Calculated properties

Formula & Case & Theory & Remark & log10(R_Ru(0001)/R_SiOCH) for uptake at 150 °C \\
\hline
bare Ru(0001) vs. methylated a-SiO$_{2}$ as a SiOCH model (2.8 nm⁻² Si-CH$_{3}$, 1.4 nm⁻² OH) & initial uptake of tricarbonyl(2,3-dimethylbutadiene)ruthenium after the inhibitor trimethoxy(propyl)silane (100 Pa; a full layer wherever it stays), precursor pressure at the surface 10 Pa & transition-state theory on r2SCAN+rVV10 (no better than guessing on published processes) & this method missed its lab check on sticking probabilities; first steps on ideal surfaces, not a film's selectivity; one patch of a glass that a learned potential made; the slab may have a lower form; this approach missed its lab check on selectivity; uptake on Ru(0001) may be too high; uptake on SiOCH may be too low & -4.7 \\